| formula | space group | case | method | κl,avg (750 K, phonon BTE, r2SCAN) [W m-1 K-1] | 750 K lattice thermal conductivity (LTC) in the lowest-κ direction from r2SCAN Boltzmann transport calculations [W m-1 K-1] | lattice thermal conductivity anisotropy ratio κ_max/κ_min at 750 K (BTE, r2SCAN) | mean relative phonon linewidth at 750 K (BTE, r2SCAN) [%] | ratio of coherence conductivity κc to total lattice thermal conductivity κL at 750 K (BTE with the r2SCAN functional) [%] |
|---|---|---|---|---|---|---|---|---|
| SiSe | Cmc2₁ | temperature: 750 | Boltzmann equation in r2SCAN+rVV10 | 3.61 | 0.50 | 11.40 | 4.19 | 2.90 |